Calculated properties

PBEsol predicts that rhombohedral ZnGeSe₃ [R3̄] (remark: without LO-TO splitting) has a highest Γ-point phonon frequency of 254 1/cm.
revPBE0 predicts that tetragonal InO [I4/mmm] has a calculated band gap of 2.3 eV.